Simulation summary

According to SCAN, In3PAsSb [Pm] (-3.6% strain along [100], no Poisson relaxation) (remark: doubtful: the gap is so narrow that the bands may be crossed or inverted) has a theoretical direct gap Eg,dir of 0.027 eV.